First-principles data

| Compound | Space group | Functional | Result |
|---|---|---|---|
| Tl$_{2}$ZrSnS$_{4}$ | C2/c | r2SCAN+rVV10 | energy of formation -1.01 eV/atom |
| 3R-Lu$_{2}$CCl$_{2}$ | - | HSE06 with spin-orbit coupling | calculated band gap 1.68 eV |
| Li$_{4}$GeO$_{3}$(O$_{2}$) | P2$_{1}$ | the RPA on the volume (on PBEsol's orbitals) | volume by the RPA 10.33 Å³ per atom |
| Cr$_{5}$Ga$_{2}$Si | I4/mcm | DFT (r2SCAN) | energy of formation -0.09 eV/atom |
| RuVO4 | I41md | r2SCAN+U | density 5.85 g/cm³; energy above competing phases 18 meV/atom; states at Fermi level 0.24 per eV per atom |
| Ruddlesden–Popper Sr$_{3}$Ru$_{2}$O$_{7}$ | Ccce | DFT (r2SCAN) | energy of formation -2.23 eV/atom |
| ScNiH$_{3}$ | Cmcm | DFT (r2SCAN) | volume 7.8 Å³/atom |
| CsFeO2 | Cc | r2SCAN+U | energy of formation -1.78 eV/atom |